First-principles data

GGA-PBEsol gives Cu3Co6NbTa2 in Immm, no. 71 an average nearest-neighbor distance around Ta (CN = 8) of 2.499 Å.